Rb3KNa4S4 [I4mm] by DFT-PBEsol => electron effective mass 0.28 mₑ
Li2CaMgCl6 [No. 146] by optB88-vdW => electron effective mass 0.44 mₑ
Rb2CdGeS4 [No. 82] by SCAN+rVV10 => electron effective mass 0.38 mₑ
Cd2Sn2As3Sb [No. 5] by TASK (remark: doubtful: the gap is so narrow that the bands may be inverted) => electron effective mass 0.02 mₑ
Fr5CuO2Se [No. 123] by r²SCAN+D3(BJ)-ATM => electron effective mass 0.42 mₑ
ordered BeS0.2Se0.8 [No. 160] by r²SCAN+D3(BJ)-ATM+SOC => electron effective mass 0.35 mₑ
K2AlGaTe4 [I-42m] by DFT (LDA) => electron effective mass 0.27 mₑ
Zn2SnSe4 [No. 111] by r²SCAN+D3(BJ)-ATM => electron effective mass 0.15 mₑ
Li2InAlSe3S [No. 8] by r²SCAN+D3(BJ)-ATM => electron effective mass 0.24 mₑ
Zn2SnGe2O8 [No. 12] by DFT (LDA) => electron effective mass 0.24 mₑ
PbGeSi2O8 [No. 71] by WC => electron effective mass 0.21 mₑ
LaAlSeS [No. 6] by DFT-r2SCAN => electron effective mass 0.57 mₑ